Q: What does r²SCAN+rVV10 give for the (001) surface of In8P6S3 [Imm2] (remark: may be polar)?
A: The surface energy is 0.87 J/m².